Simulation summary

wurtzite InAs (P63mc), +0.8% uniaxial strain along [0001]
functional: DFT-PBEsol
strain-induced change in total energy: 0.529 meV per atom
σ (uniaxial, tension positive): 0.753 GPa

Cu2HgGeS2Te2 (C2, monoclinic), under biaxial strain of +2% in the (010) plane, other dimensions fixed
functional: DFT-r2SCAN
strain-induced change in total energy: 7.416 meV per atom
⟨σ∥⟩ (tension positive): 2.359 GPa

Ga3AlP2Sb2 (P3m1, trigonal), uniaxial strain ∥ [11-20]: +2%
functional: PET-OMat-S (machine-learned potential)
strain-induced change in total energy: 2.356 meV per atom
σ (uniaxial, tension positive): 1.510 GPa

MgSeO4 (I-4, tetragonal), under biaxial strain of +1.5% in the (001) plane
functional: SevenNet-l3i5+D3(BJ) (machine-learned potential)
strain-induced change in total energy: 0.273 meV per atom
⟨σ∥⟩ (tension positive): 0.167 GPa